## Sc3Ga3Al2N8 in P-4, neutral Al vacancy (VAl) (site 1 of 2), supercell of 32 atoms
r2SCAN results
remark: doubtful: the cell, or its vacuum, may be too small for this result
average outward breathing displacement of the defect's nearest neighbours: 0.595 Å
maximum displacement of a host atom from its unrelaxed position: 0.603 Å

## LiScPdSn(110) surface in F-43m, film 4.6 angstroms in thickness
PBEsol results
work function Φ: 3.1 eV

## MoFePtNi(100) surface in I-4m2, film 3.6 angstroms in thickness
r2SCAN results
remark: doubtful
DOS near E_F (about ±0.2 eV): 0.725 states/eV per atom
degree of spin polarisation around E_F: -15.29 %
highest spin magnetic moment among all atomic sites: 3.256 Bohr magnetons

## orthorhombic lanthanum tantalate
LDA results
calculated largest gap near E_F: 3.415 eV
calculated gap between the highest occupied and lowest unoccupied levels: 3.415 eV

## Sr2MgZn4Si3 in P-4m2
BEEF-vdW results
DOS near E_F (about ±0.4 eV): 0.256 states/eV per atom

## FeCo2Ni4 in R3m, (11-20) surface, 6.1 Å film
PBEsol results
work function Φ: 4.5 eV

## TlF (thallous fluoride) in Pmmn, (010) face, film 13.3 angstroms in thickness
r2SCAN results
VBM depth below vacuum: 5.6 eV

## RaAg2SnSe4 in I222, neutral Ra vacancy (VRa), pure-element reservoirs, 32-atom supercell
TM results
remark: doubtful: it includes the strain energy of another functional's geometry
formation enthalpy: 5.9 eV

## MgLa2Y in P4mm, (110) surface, 7.8 Å film
HISS results
remark: doubtful: it includes the strain energy of another functional's geometry
surface formation energy: 0.8 J m-2

## SrPdIn in Pnma, (001) surface, 8.5 Å film
vdW-DF-cx results
remark: doubtful: it includes the strain energy of another functional's geometry
surface formation energy: 1.1 J m-2

## CaMgSn6 in P4/mmm, Ta substitutional on Ca (TaCa), substitution level 1/4
HISS results
DOS near E_F (about ±0.4 eV): 0.378 states/eV per atom

## L12 CoPt3, Cu substitutional on Co (CuCo), substitution level 1/8
r2SCAN results
DOS near E_F (about ±0.4 eV): 0.838 states/eV per atom
degree of spin polarisation around E_F: -21.22 %
total spin moment per cell: 20.74 Bohr magnetons
highest spin magnetic moment among all atomic sites: 2.286 Bohr magnetons

## RuCo2CuAl4(100) surface in I4/mmm, film 7.9 angstroms in thickness
HSE06 results
magnetic moment per atom: 0.3 μB per atom

## TiMoC(11-20) surface in R3m, film 6.0 angstroms in thickness
HISS results
calculated energy gap: 0.0 eV

## RuFeP4 in P2/m
LDA results
remark: doubtful: it includes the strain energy of another functional's geometry
E_form: -0.7 eV/atom

## RuPS in P21/c
PET-OMAD-S (machine-learned potential) results
atomic volume: 15 Å3/atom